DFT results

With DFT-r2SCAN, we obtain for MgTiN2 (R-3m) a mass per unit volume of 4.26 g/cc, an energy relative to the most stable decomposition products of -119 meV atom⁻¹ and an energy of cohesion of 5.56 eV atom⁻¹.
With r2SCAN+U, we obtain for CrNbF6 (I4/mmm) a magnetic moment of 0.0 μ_B/atom.
Calculations on CaB2S4 (I-4) with r2SCAN+rVV10 yield a mass per unit volume of 2.56 g/cc, an energy relative to the most stable decomposition products of 63 meV atom⁻¹ and an energy of cohesion of 4.89 eV atom⁻¹.
With DFT-PBE, we obtain for AlB3O6 (P63/mmc) a mass per unit volume of 2.20 g/cc, an energy relative to the most stable decomposition products of 39 meV atom⁻¹ and an energy of cohesion of 6.59 eV atom⁻¹.
With r2SCAN+U, we obtain for FeVO3(OH) (Cc) a mass per unit volume of 4.52 g/cc and an energy relative to the most stable decomposition products of 32 meV atom⁻¹.
Calculations on Na3Au3Sb2 (R-3m) with r2SCAN+rVV10 yield a calculated E_gap of 0.0 eV.
Calculations on NaMnSiO4 (Pnma) with r2SCAN+U+rVV10 yield a ΔEf of -2.5 eV atom⁻¹.
Calculations on YAlCO (P63mc) with DFT-r2SCAN yield a magnetic moment of 0.0 μ_B/atom.